DFT results

Arsenic on the oxygen site in α-Ga2O3 (8.33% As substitution) was studied in DFT-LDA, where its cell spin magnetic moment equals 0.986 μB and its max. atomic spin moment ms equals 0.295 μB. A neutral Cs vacancy in CsLaS2 (R-3m) (under +2% of biaxial strain in the (0001) plane (on the ordered crystal's own axes), 28-atom cell) was studied in DFT (PBEsol), where its cell spin magnetic moment equals 0.999 μB and its max. atomic spin moment ms equals 0.080 μB.